Simulation summary

- ordered SnS₀.₅Se₁.₅ in P2/m, free-standing 2D crystal, 1L: r2SCAN+D3(BJ) ⟨dNN⟩ 2.648 Å, distance between the outermost atomic planes 3.187 Å, cell length a 3.782 Å, unit cell dimension b 6.541 Å
- Al₂O₆PbZr(10-10) slab in P-3m1, film thickness 9.0 Å: vdW-DF3-opt2 calculated energy gap 2.3 eV
- 1T-HfS2 in P-3m1, Si substituting for S, 1 in 18: DFT (LDA) (remark: doubtful) total spin moment ms of the cell 0.500 μB, maximum spin magnetic moment on a single atom 0.242 μB
- GaHgITe, free-standing 2D crystal: HISS calculated max. energy gap near EF 2.708 eV, calculated energy gap between occupied and unoccupied states 2.708 eV
- wurtzite AlN in P63mc, Cl substituting for N, 1 in 36: DFT-PBEsol substitutional energy 7.4 eV
- ordered Sn₀.₀₆₂₅Si₀.₉₃₇₅ in P3m1, neutral V_Si center (site 9 of 15), supercell of 64 atoms: DFT (LDA) electronic density of states near the Fermi level (within about 0.4 eV) 0.114 states/eV per atom
- Pt₂Si₃ in P6₃/mmc, Fe_Si center (6-fold site), dopant: Fe, 16.7%: hybrid DFT (HSE06) electronic density of states near the Fermi level (within about 0.4 eV) 0.278 states/eV per atom, spin polarization near the Fermi level 5.23 %, total spin moment ms of the cell 3.336 μB, maximum spin magnetic moment on a single atom 3.607 μB
- ordered Mg₁.₅Cd₀.₅SnO₄ in Imm2, N_O center (next to 1 Cd, 2 Mg and 1 Sn), 1-in-16 replacement: DFT (r2SCAN) total spin moment ms of the cell 1 μB, maximum spin magnetic moment on a single atom 0.726 μB
- Ru3Ir2Cu2Al3 in P-1, neutral Al vacancy (8-fold site), 30-atom cell: DFT (r2SCAN) average outward breathing displacement of the defect's nearest neighbours -0.131 Å, maximum change in position of a host atom 0.200 Å
- CrCo3, (0001) film, about 8 Å thick, with Ir for the outermost Co: HSE12 (remark: doubtful: the run may have ended in a false, metastable or unconverged electronic or spin state) electronic density of states near the Fermi level (within about 0.2 eV) 0.211 states/eV per atom, spin polarization near the Fermi level 16.96 %, maximum spin magnetic moment on a single atom 3.233 μB
- AlIrSc₂ in Fm-3m, neutral V_Ir center, supercell of 32 atoms: HSE03 electronic density of states near the Fermi level (within about 0.4 eV) 0.373 states/eV per atom
- Ge₂SiTi₃Zr₃ in P31m, neutral V_Ti center, supercell of 27 atoms: r2SCAN+D3(BJ)-ATM electronic density of states near the Fermi level (within about 0.4 eV) 0.772 states/eV per atom